With r2SCAN+rVV10, we obtain for KAmBr3 (Cmcm, no. 63) an E_hull of 35 meV per atom, an E_coh per atom of 3.62 eV atom⁻¹, a mass density of 5.15 g cm⁻³ and a DFT+SOC formation energy of -1.977 eV atom⁻¹. Calculations on Ca2FeAlPO3 (P4/nmm, no. 129) with DFT (r2SCAN) yield a logarithmic volume derivative of the magnetic moment of 2.23 and a bulk modulus of 108 GPa.